DFT results

According to PET-OMat-S (machine-learned potential), the La-Cu compound La3Cu (P4/mmm) has a K_0 of 31 GPa.
At the PET-OMat-S+D3(BJ) (machine-learned potential) level, Al2CS (I-42d) shows a K_0 of 118 GPa.
According to r²SCAN, Sn3Ge2CPb2 (R3m) has a K_0 of 45 GPa.
At the PBEsol level, the barium palladium nickel silicide BaPdNiSi (R3m) shows a K_0 of 72 GPa.
According to PET-OMat-S (machine-learned potential), La2Au2SbP (P3m1) has a K_0 of 75 GPa.
According to PET-OMAD-S (machine-learned potential), the scandium silver sulfide ScAgS2 (C2) has a K_0 of 75 GPa.
At the MACE-MPA-0 (machine-learned potential) level, Ba3Cu2Cd2As4 (P-3m1) shows a K_0 of 49 GPa.
At the r2SCAN+rVV10 level, Ti3S4Te2 (P-3m1) shows a K_0 of 36 GPa.
According to PET-OMat-S (machine-learned potential), the Mo-Co-Rh-Pb compound MoCoRh5Pb (Pmmm) has a K_0 of 190 GPa.
According to PET-OMAD-S (machine-learned potential), the calcium aluminum telluride CaAl2Te4 (I422) has a K_0 of 29 GPa.
At the SevenNet-l3i5 (machine-learned potential) level, YPd7 (Fm-3m) shows a K_0 of 155 GPa.
According to PBEsol, the Ni-Cu compound Ni4Cu3 (R3) has a K_0 of 203 GPa.
According to PBEsol, Sc2Ag3 (I4/mmm) has a K_0 of 98 GPa.
At the LDA level, AgAl3As2Se2 (P-4m2) shows a K_0 of 72 GPa.
According to PBEsol, the barium magnesium silver silicide BaMg2AgSi (I4mm) has a K_0 of 48 GPa.
According to r²SCAN, ordered Sn0.5Si0.5O2 (Cmmm) has a K_0 of 260 GPa.
According to MACE-MPA-0 (machine-learned potential), ScInNa2SeS3 (Pm) has a K_0 of 45 GPa.
According to PBEsol, HfZrN2O (I4mm) has a K_0 of 161 GPa.
At the PBEsol level, VTa5CN2 (P3m1) shows a K_0 of 273 GPa.
At the r²SCAN level, HfRuIrGa (F-43m) shows a K_0 of 234 GPa.
At the PET-OMAD-S (machine-learned potential) level, the beryllium indium aluminum selenide BeInAlSe4 (I-4) shows a K_0 of 44 GPa.
At the PBEsol level, InBSb2 (P-4m2) shows a K_0 of 62 GPa.
According to PBEsol, Al6N2PAs3 (P3m1) has a K_0 of 91 GPa.
At the PBEsol level, PbMgCd2Zn2Se6 (Cm) shows a K_0 of 41 GPa.
At the PBEsol level, AlGaB3N5 (R3m) shows a K_0 of 271 GPa.
At the LDA level, LaSb2O4Br (P4/mmm) shows a K_0 of 81 GPa.
At the PBEsol level, ZnNa2OTe (P4/mmm) shows a K_0 of 47 GPa.
At the EAM (force field) level, the Ni-Al-Cu compound NiAlCu2 (I-4m2) shows a K_0 of 75 GPa.
At the PET-MAD-S 1.6+D3(BJ) (machine-learned potential) level, ordered Hg0.2Zn0.8S (I-4m2) shows a K_0 of 73 GPa.
According to PBEsol, La3P2Te (Immm) has a K_0 of 73 GPa.
According to PET-OMat-S+D3(BJ) (machine-learned potential), the beryllium cadmium selenide BeCd4Se5 (I-4) has a K_0 of 55 GPa.
At the PBEsol level, TaMoAuPt (Pmmm) shows a K_0 of 257 GPa.